Simulation summary

With r2SCAN+rVV10, we obtain for CoSc6I10 (space group P-1) a magnitude of ms(Co) with SOC of 0.33 μ_B and a net spin moment with SOC of 1.00 μB per formula unit.
Calculations on U2Tl3KS6 (space group C2/m, no. 12) with r2SCAN+rVV10 yield a magnitude of ms(U) with SOC of 1.71 μ_B.